Calculated properties

Crystal  Symmetry  Case  Method  Typical spacing from one tungsten atom to the closest other tungsten atom [Å]  Typical interatomic distance from tungsten to the closest aluminum atom [Å]  Typical interatomic distance from tungsten to the closest nickel atom [Å]  Typical spacing from one aluminum atom to the closest other aluminum atom [Å]  Typical interatomic distance from aluminum to the closest nickel atom [Å]  Typical spacing from one nickel atom to the closest other nickel atom [Å]
nickel monoaluminide (NiAl)  Pm3̄m, #221  random substitution of aluminum by tungsten, 6% of Al sites, equivalent to 2.8 per 100 total lattice sites  GGA-PBEsol  4.53  2.87  2.48  2.85  2.47  2.85